Calculated properties

Sr2ZrMnO6 in Fm-3m was studied in MACE-MPA-0 (machine-learned potential) (remark: not the ground state), where its atomic volume equals 12.9 Å^3/atom.

Ca6Mg2N in #225 was studied in PET-OMat-S (machine-learned potential), where its atomic volume equals 30.6 Å^3/atom.

CrCo5 in Amm2 was studied in GGA-PBEsol (remark: doubtful), where its atomic volume equals 10.3 Å^3/atom.

CdSiN2 in I-42d was studied in GGA-PBEsol, where its atomic volume equals 11.7 Å^3/atom.

Within r²SCAN, BaSrAl2Nb2O10 in #5 is found to have an atomic volume of 13.7 Å^3/atom.

Within r²SCAN, Mn4Co3Ni in #123 is found to have an atomic volume of 11.7 Å^3/atom.

Within PET-OMAD-S (machine-learned potential), Zr2NbSi2 in P4/mbm is found to have an atomic volume of 17.3 Å^3/atom.

TiIr2 in Cmmm was studied in GGA-PBEsol, where its atomic volume equals 14.3 Å^3/atom.

IrPd3Zn4 in #123 was studied in r²SCAN, where its atomic volume equals 13.9 Å^3/atom.

Within PET-OMAD-S (machine-learned potential), CaScB4 in #191 is found to have an atomic volume of 10.9 Å^3/atom.

Within SevenNet-0 (machine-learned potential), MgZrSb in #129 is found to have an atomic volume of 24.1 Å^3/atom.

NaLi2AgI4 in #39 was studied in PET-MAD-S 1.6 (machine-learned potential), where its atomic volume equals 35.8 Å^3/atom.